DFT results

According to HSE06 ΔSCF on r²SCAN+rVV10 geometries, an Al atom (bonded to 2 C and Cl, and to N of the surface) of intact adsorbed AlMe2Cl on AlN(10-10), with one NH2 on each top Al and one H on each top N (coverage 1.08 per nm²) (remark: not checked against measurements) has an Al 2p3/2 core-electron binding energy shift (ΔCEBE) relative to Al attached to 2 C and Cl in an isolated (CH3)2AlCl molecule of -3.14 eV.